First-principles data

## amorphous InGaZnO$_4$ quenched at 270 K/ps, In atom (neighbours O at 2.12, 2.25, 2.26, 2.28 and 2.30 Å; H at 1.90 Å; nearest metal Ga at 2.99 Å; 1.9 Å from the defect) at interstitial H (charge -1; as H on metal; nearest metals In at 1.9 Å, In at 1.9 Å, Zn at 2.9 Å, Ga at 3.1 Å and Zn at 3.7 Å)
DFT (r2SCAN) results
remark: not checked against measurements; a learned potential made the glass; usually not the lowest form at this charge; without the cell's charged background, about 0.2 eV higher per unit of positive charge; with the core hole its sign may differ
initial-state In 1s core-level binding energy shift relative to the In average in the defect-free film: 0.37 eV
ΔE$_B$(In 1s, initial state) with respect to the same site in the defect-free cell: -0.20 eV